DFT results

Crystal, Symmetry, Method, Result
MgRh₂Se₄, "Fd3̄m, #227", r²SCAN, hull distance 32 meV per atom; atomization energy per atom 4.00 eV/atom; ρ 6.06 g/cc
HfPd6Al5, Immm, r²SCAN, elastic stiffness constant C11 247 GPa; elastic stiffness constant C12 157 GPa; elastic stiffness constant C13 95.5 GPa; elastic stiffness constant C22 199 GPa; elastic stiffness constant C23 152 GPa; elastic stiffness constant C33 257 GPa
C₁₂H₈O₃, "P1̄, #2", r2SCAN+rVV10, elastic stiffness constant C11 32.5 GPa; elastic stiffness constant C12 5.9 GPa; elastic stiffness constant C13 13.2 GPa; elastic stiffness constant C22 18.4 GPa; elastic stiffness constant C23 9.9 GPa; elastic stiffness constant C33 23.5 GPa
Mo₈Fe, "I4/mmm, #139", r²SCAN, E_f 0.07 eV/atom